[r²SCAN+rVV10] O vacancy near the interface of SiO₂ on Si-strained Si₀.₇₅Ge₀.₂₅(001), 0.1 Å into the amorphous SiO2 from interface 1, total charge 0, reaction: Si-Si + HF → Si-F + H-Si (remark: one path at one site in one model; not checked against measurements): initial-state energy relative to the isolated neutral site and gas-phase HF = -0.29 eV, transition-state energy relative to the isolated neutral site and gas-phase HF = 1.31 eV, final-state energy relative to the isolated neutral site and gas-phase HF = -1.56 eV
[HSE06] zinc-blende BP (F-43m), Ge on P's site (remark: this charge state isn't settled): nearest-neighbour Ge–B distance, charge state +1 = 2.01 Å, magnitude of the Ge displacement from its lattice site for defect charge +1 = 0.06 Å, nearest-neighbour Ge–B distance, charge state 0 = 2.02 Å, magnitude of the Ge displacement from its lattice site for defect charge 0 = 0.04 Å
[ωB97M-V//ωB97X-D3(BJ)] bond cleavage in isolated Mo(CO)(NO)⁻ giving Mo(CO) + NO⁻ (remark: not checked against measurements; unsure, as CCSD(T) disagrees; the double hybrid and the other functionals disagree; spin-contaminated): energy of dissociation at 0 K = 3.62 eV
[r²SCAN + harmonic transition-state theory] a Ge dangling bond (backed by three Ge) near the interface of GeO2 on Ge(001), 1.5 Å into the Ge from interface 2, total charge 0, reaction: Ge• + HF → Ge-F + H (remark: one path at one site in one model; the released atom ends up bonded, not free; more than one step, with one saddle converged; the reactants have a lower arrangement; only H's modes are counted, with one too many at the saddle; no tunnelling; not checked against measurements): forward-rate isotope ratio, H over D, at T = 125 °C = 2.2, forward-rate isotope ratio, H over D, at T = 400 °C = 1.5